First-principles data

Compound & Case & Method & Remark & Result \\
\hline
HCHO(ads) → HCO(ads) + H(ads) on MeCp-covered Rh(111) (1.9 MeCp/nm²) & 1.57 nm² cell & harmonic transition-state theory on r²SCAN+rVV10//rev-vdW-DF2 & the same calculation in rev-vdW-DF2 missed its lab check on clean surfaces' barriers; the slab's lower magnetic state isn't used & log10 of the rate constant of the forward reaction in s⁻¹ at 200 °C 13.0; log10 of the rate constant of the forward reaction in s⁻¹ at 300 °C 13.1; log10 of the rate constant of the forward reaction in s⁻¹ at 400 °C 13.1; log10 of the reverse reaction rate per site in s⁻¹ at unit coverages and 300 °C 6.1 \\
reaction Ir(MeCp)(cod)* → Ir(cyclo[C(CH2)CHCHCHCH])(cod)* + H* on Ir(111) precovered with 5.6 NH per nm² & 1.61 nm² cell, cod: 1,5-cyclooctadiene & harmonic transition-state theory on RPBE//rev-vdW-DF2 & the layer has a lower arrangement that the search missed; the barrier may be too high, as the path starts above the reactants' lowest state; the search may have missed a lower arrangement of the layer; may be too fast, as any rise to the separated fragments isn't counted; the reactant is unbound in this method, so this means little & log10 of the rate constant of the forward reaction in s⁻¹ at 200 °C -0.9; log10 of the rate constant of the forward reaction in s⁻¹ at 300 °C 1.5; log10 of the rate constant of the forward reaction in s⁻¹ at 400 °C 3.2 \\
dissociation of adsorbed CH2C(CH2)NC(CH2)N into adsorbed CH2C(CH2)N and CH2CN on Ni/Si-terminated NiSi(010) (lattice parameters b < a < c) & - & harmonic transition-state theory on optB88-vdW//rev-vdW-DF2 & the same calculation in rev-vdW-DF2 missed its lab check on barriers; the surface itself rearranges; the barrier may be too low, as DFT didn't follow the whole path & log10 of the rate constant of the forward reaction in s⁻¹ at 200 °C 7.0; log10 of the rate constant of the forward reaction in s⁻¹ at 300 °C 8.2; log10 of the rate constant of the forward reaction in s⁻¹ at 400 °C 9.1 \\
the reaction Ru(EtCp)2* + O* → Ru(EtCp)* + cyclo[C(CH2CH3)CHCH(O)CHCH]* on Ru(10-11) & - & harmonic transition-state theory on optB88-vdW//rev-vdW-DF2 & the same calculation in rev-vdW-DF2 missed its lab check on barriers; only an estimate, as no saddle converged & log10 of the forward rate constant in s⁻¹ at 200 °C, per site at unit coverages -3.3; log10 of the forward rate constant in s⁻¹ at 300 °C, per site at unit coverages -0.3; log10 of the forward rate constant in s⁻¹ at 400 °C, per site at unit coverages 1.8; log10 of the reverse reaction rate per site in s⁻¹ at unit coverages and 300 °C -15.7 \\
reaction ZrCpCl3* + H* → ZrCl3* + CpH* on Al-terminated D023-ZrAl3(110) & - & harmonic transition-state theory on RPBE//rev-vdW-DF2 & only an estimate, as no saddle converged & log10 of the forward rate constant in s⁻¹ at 200 °C, per site at unit coverages -8.5; log10 of the forward rate constant in s⁻¹ at 300 °C, per site at unit coverages -4.8; log10 of the forward rate constant in s⁻¹ at 400 °C, per site at unit coverages -2.2; log10 of the reverse reaction rate per site in s⁻¹ at unit coverages and 300 °C 0.0 \\
the reaction Ni(dmap)2* → Ni(dmap)* + dmap* on Al/Ni-terminated NiAl(110) precovered with 7.3 CH3 per nm² & 1.64 nm² cell, dmap: 1-dimethylamino-2-propoxide & harmonic transition-state theory on rev-vdW-DF2 & this method missed its lab check on clean surfaces' barriers; only an estimate, as no saddle converged; may be too fast, as any rise to the separated fragments isn't counted; DFT didn't follow the whole path & log10 of the rate constant of the forward reaction in s⁻¹ at 200 °C -8.3; log10 of the rate constant of the forward reaction in s⁻¹ at 300 °C -4.6; log10 of the rate constant of the forward reaction in s⁻¹ at 400 °C -2.1; decadic logarithm of the reactive sticking coefficient at 300 °C in the absence of blocking by the layer -16.3 \\
bond-breaking step CH3CH2I* → CH3CHI* + hydrogen adatom on molybdenum (110) with a preadsorbed PF3 density of 3.6 nm⁻² & 1.12 nm² cell & harmonic transition-state theory on rev-vdW-DF2 & this method missed its lab check on clean surfaces' barriers; the path may rise further; only an estimate, as no saddle converged; further bonds break past the saddle & log10 of the rate constant of the forward reaction in s⁻¹ at 200 °C -3.0; log10 of the rate constant of the forward reaction in s⁻¹ at 300 °C 0.0; log10 of the rate constant of the forward reaction in s⁻¹ at 400 °C 2.2 \\
cleavage of one H atom from adsorbed CH4 to form CH3* and H* on the Sc/Si termination of ScSi(010) (axes chosen so that c < a < b) & - & harmonic transition-state theory on optB88-vdW//rev-vdW-DF2 & the same calculation in rev-vdW-DF2 missed its lab check on barriers & log10 of the rate constant of the forward reaction in s⁻¹ at 200 °C 1.2; log10 of the rate constant of the forward reaction in s⁻¹ at 300 °C 3.2; log10 of the rate constant of the forward reaction in s⁻¹ at 400 °C 4.5; log10 of the reverse reaction rate per site in s⁻¹ at unit coverages and 300 °C 2.7; log10 of the reactive uptake coefficient per gas-surface collision at T = 300 °C -8.0 \\
reaction Mo((CH3)3CN)2(N(CH3)2)2* + H* → Mo((CH3)3CN)2(N(CH3)2)* + HN(CH3)2* on Mo/Si-terminated tetragonal MoSi2(110) & - & harmonic transition-state theory on RPBE//rev-vdW-DF2 & - & log10 of the forward rate constant in s⁻¹ at 200 °C, per site at unit coverages 5.8; log10 of the forward rate constant in s⁻¹ at 300 °C, per site at unit coverages 7.3; log10 of the forward rate constant in s⁻¹ at 400 °C, per site at unit coverages 8.4; log10 of the reverse reaction rate per site in s⁻¹ at unit coverages and 300 °C -8.6 \\
reaction Pt(Cp)* → Pt(cyclo[CCHCHCHCH])* + H* on Pt(111) & - & harmonic transition-state theory on RPBE//rev-vdW-DF2 & the barrier may be too low, as DFT didn't follow the whole path & log10 of the rate constant of the forward reaction in s⁻¹ at 200 °C -1.9; log10 of the rate constant of the forward reaction in s⁻¹ at 300 °C 0.5; log10 of the rate constant of the forward reaction in s⁻¹ at 400 °C 2.1 \\
reaction Co(iPr-amd)2* + O* → Co(CH3CH(CH2)NC(CH3)NCH(CH3)CH3)(iPr-amd)* + OH* on Co(0001) & iPr-amd: N,N'-diisopropylacetamidinate & harmonic transition-state theory on rev-vdW-DF2 & this method missed its lab check on barriers & log10 of the forward rate constant in s⁻¹ at 200 °C, per site at unit coverages 2.6; log10 of the forward rate constant in s⁻¹ at 300 °C, per site at unit coverages 4.4; log10 of the forward rate constant in s⁻¹ at 400 °C, per site at unit coverages 5.6; log10 of the reverse reaction rate per site in s⁻¹ at unit coverages and 300 °C 3.3 \\
reaction Ru(chd)(CO)3* → Ru(chd)(CO)2* + CO* on Al-terminated RuAl(100) precovered with 4.3 C2H5 per nm² & 1.61 nm² cell, chd: 1,3-cyclohexadiene & harmonic transition-state theory on r²SCAN+rVV10//rev-vdW-DF2 & the same calculation in rev-vdW-DF2 missed its lab check on clean surfaces' barriers; the saddle has no imaginary mode on a rigid slab; DFT didn't follow the whole path; may be too fast, as any rise to the separated fragments isn't counted & log10 of the rate constant of the forward reaction in s⁻¹ at 200 °C -2.9; log10 of the rate constant of the forward reaction in s⁻¹ at 300 °C -0.7; log10 of the rate constant of the forward reaction in s⁻¹ at 400 °C 0.8; decadic logarithm of the reactive sticking coefficient at 300 °C in the absence of blocking by the layer -12.2 \\